Simulation summary

Y2Sn3Si2 (space group C2/m) | DFT (PBEsol) | density of states within about 0.2 eV of the Fermi level: 0.464 states/eV per atom | shear modulus (Hill average): 26.00 GPa | Young's modulus (Hill average): 69.22 GPa | Poisson's ratio (Hill average): 0.331 | longitudinal speed of sound in a polycrystal: 4.089 km/s | transverse speed of sound in a polycrystal: 2.054 km/s
manganese(III) oxide (space group Ia-3, no. 206) | hybrid DFT (HSE06) | net magnetic moment: 1.60 μB per atom